Simulation summary

## clean (-111) surface of monoclinic ZrO2, recoil ejection of Zr from the surface, primary knock-on atom Zr, 0.90 Å deeper than the outermost atom, 6 Zr–O bonds to the slab, directed along the normal toward vacuum, 1.33 nm² cell, 0 K
r²SCAN molecular dynamics results
remark: not checked against measurements; the free atom's calculated spin isn't the real one's
estimated outward kinetic energy Ek retained by ZrO2 after ejection by a recoil of 18.23 eV: 0.41 eV
estimated outward kinetic energy Ek retained by ZrO2 after ejection by a recoil of 21.85 eV: 2.54 eV
estimated outward kinetic energy Ek retained by ZrO2 after ejection by a recoil of 26.38 eV: 5.16 eV
estimated outward kinetic energy Ek retained by ZrO after ejection by a recoil of 33.33 eV: 8.44 eV